Computed values

Task: estimate the vdW-DF3-opt1 result for neutral carbon on the nitrogen site (site 2 of 3) in HfNb₅C₃N₃ (P3m1, no. 156) (48-atom cell, from the pure elements) (remark: doubtful: it includes the strain energy of another functional's geometry).
Answer: ΔE_f 1.60 eV

Task: estimate the r2SCAN+SOC result for chlorine incorporated on the carbon sublattice in V₂GaC MAX phase (1 in 8) (remark: doubtful: it includes the strain energy of another functional's geometry).
Answer: substitution energy 3.55 eV

Task: estimate the PBEsol result for ScMnFe2C (P4/mmm) (remark: doubtful).
Answer: length of lattice vector a 3.825 Å, cell parameter along the c axis 3.817 Å, density 6.649 g cm⁻³ and mean nearest-neighbour distance 2.069 Å

Task: estimate the rev-vdW-DF2 result for Zr₂Ta₃Ir (P6₃/mmc, no. 194).
Answer: density of states within about 0.4 eV of the Fermi energy 0.767 states/eV per atom

Q: What does r2SCAN+rVV10 give for the Au₂Sn₃(0001) surface (P6₃/mmc, no. 194) (6.6 Å film) (remark: doubtful: it includes the strain energy of another functional's geometry)?
A: The surface energy per unit area is 0.74 J/m^2.

Task: estimate the rev-vdW-DF2 result for a 2D slab of InSeF (C2/m, no. 12) (1 layer).
Answer: energy of cleavage 0.22 J/m^2

Task: estimate the HSE06 result for the (010) surface of Sb4Se3Te3 (Immm) (12.1 Å film).
Answer: electron work function 4.26 eV

Task: estimate the PBEsol result for In₅P₃S₃ (Pmm2, no. 25).
Answer: ΔE_f -0.34 eV atom⁻¹